Calculated properties

Q: What does r²SCAN give for diffusion of the Si vacancy along the Σ5 (310)[001] symmetric tilt grain boundary in fluorite NiSi2 (remark: not checked against measurements)?
A: The defect segregation energy with respect to bulk NiSi2 (negative = bound) is 0.35 eV.

Task: estimate the r²SCAN result for diffusion of the Ni self-interstitial along the coincidence interface of Si-terminated NiSi2(111) with Ti-terminated TiN(111) (near-coincidence 7:12 cell, rotated through 10.9°, TiN layer under -2.8% and -2.8% in-plane strain) (remark: this method missed its lab check; an idealized interface).
Answer: defect segregation energy with respect to bulk NiSi2 (negative = bound) -1.77 eV